[HSE06] rhombohedral Cs4TiGeCl12 (space group R-3m): calculated lowest direct bandgap = 3.671 eV